Simulation summary

crystal & symmetry & case & theory & result \\
\hline
Y2Co2Sn & No. 15 & 119Sn Mössbauer parameters & DFT (r2SCAN) & tin isomer shift referenced to SnO2 or CaSnO3 1.63 mm/s; tin quadrupole splitting Δ 0.49 mm/s; V_zz(Sn) -5.87 ×10²¹ V/m²; η of the EFG at Sn 0.06 \\
BeSnF4 & No. 11 & 119Sn Mössbauer parameters & r2SCAN+rVV10 & tin isomer shift referenced to SnO2 or CaSnO3 3.86 mm/s; tin quadrupole splitting Δ 1.47 mm/s; V_zz(Sn) -17.7 ×10²¹ V/m²; η of the EFG at Sn 0.12 \\
SrSnI4 & No. 12 & 119Sn Mössbauer parameters & r2SCAN+rVV10 & tin isomer shift referenced to SnO2 or CaSnO3 4.06 mm/s; tin quadrupole splitting Δ -0.08 mm/s; V_zz(Sn) 0.97 ×10²¹ V/m²; η of the EFG at Sn 0.45 \\
Mg6Ga3Sn & No. 14 & 119Sn Mössbauer parameters & DFT (r2SCAN) & tin isomer shift referenced to SnO2 or CaSnO3 2.04 mm/s; tin quadrupole splitting Δ -1.44 mm/s; V_zz(Sn) 17.2 ×10²¹ V/m²; η of the EFG at Sn 0.29 \\
La2Zn2Sn & Cmmm & 119Sn Mössbauer spectrum & DFT (r2SCAN) & tin isomer shift referenced to SnO2 or CaSnO3 1.79 mm/s; tin quadrupole splitting Δ -0.48 mm/s; V_zz(Sn) 5.73 ×10²¹ V/m²; η of the EFG at Sn 0.10 \\
Y4SnSe2S & Imma & 119Sn Mössbauer spectrum & r2SCAN+rVV10 & tin isomer shift referenced to SnO2 or CaSnO3 1.89 mm/s; tin quadrupole splitting Δ 0.08 mm/s; V_zz(Sn) -0.90 ×10²¹ V/m²; η of the EFG at Sn 0.84 \\
Pt4Sn & I4/m & 119Sn Mössbauer spectrum & DFT (r2SCAN) & tin isomer shift referenced to SnO2 or CaSnO3 1.06 mm/s; tin quadrupole splitting Δ -0.13 mm/s; V_zz(Sn) 1.55 ×10²¹ V/m²; η of the EFG at Sn 0.00 \\
Li2Sn & No. 63 & 119Sn Mössbauer parameters & DFT (r2SCAN) & tin isomer shift referenced to SnO2 or CaSnO3 2.07 mm/s; tin quadrupole splitting Δ 2.00 mm/s; V_zz(Sn) -23.9 ×10²¹ V/m²; η of the EFG at Sn 0.25 \\
Tl2ThSnS4 & No. 10 & 119Sn Mössbauer parameters & r2SCAN+rVV10 & tin isomer shift referenced to SnO2 or CaSnO3 3.94 mm/s; tin quadrupole splitting Δ -0.23 mm/s; V_zz(Sn) 2.70 ×10²¹ V/m²; η of the EFG at Sn 0.42 \\
Ti2Rh5Sn & Pbam & 119Sn Mössbauer spectrum & DFT (r2SCAN) & tin isomer shift referenced to SnO2 or CaSnO3 1.31 mm/s; tin quadrupole splitting Δ -0.40 mm/s; V_zz(Sn) 4.78 ×10²¹ V/m²; η of the EFG at Sn 0.33 \\
Mg3Rh4Sn4 & No. 71 & 119Sn Mössbauer parameters & DFT (r2SCAN) & tin isomer shift referenced to SnO2 or CaSnO3 1.87 mm/s; tin quadrupole splitting Δ 1.63 mm/s; V_zz(Sn) -19.1 ×10²¹ V/m²; η of the EFG at Sn 0.45 \\
La3SnO & No. 12 & 119Sn Mössbauer parameters & r2SCAN+rVV10 & tin isomer shift referenced to SnO2 or CaSnO3 1.85 mm/s; tin quadrupole splitting Δ -0.55 mm/s; V_zz(Sn) 6.24 ×10²¹ V/m²; η of the EFG at Sn 0.62 \\
LiSn2IBr4 & C2/m & 119Sn Mössbauer spectrum & r2SCAN+rVV10 & tin isomer shift referenced to SnO2 or CaSnO3 4.09 mm/s; tin quadrupole splitting Δ -0.54 mm/s; V_zz(Sn) 6.37 ×10²¹ V/m²; η of the EFG at Sn 0.44 \\
CoNiZnSn & No. 216 & 119Sn Mössbauer parameters & DFT (r2SCAN) & tin isomer shift referenced to SnO2 or CaSnO3 1.28 mm/s; tin quadrupole splitting Δ 0.00 mm/s \\
PaIrSn & No. 216 & 119Sn Mössbauer parameters & DFT (r2SCAN) & tin isomer shift referenced to SnO2 or CaSnO3 1.76 mm/s; tin quadrupole splitting Δ 0.00 mm/s \\
Ba3Sn2VO9 & C2/m & 119Sn Mössbauer spectrum & DFT (r2SCAN) & tin isomer shift referenced to SnO2 or CaSnO3 0.07 mm/s; tin quadrupole splitting Δ -0.24 mm/s; V_zz(Sn) 2.92 ×10²¹ V/m²; η of the EFG at Sn 0.02 \\